{"compound": "Y4In4AlGaN10", "space_group": "P2/m", "method": "HSEsol", "remark": "doubtful: it includes the strain energy of another functional's geometry", "energy of mixing from Y2In2AlN5 and Y2In2GaN5 in the R-3m structure [meV/atom]": 0.041}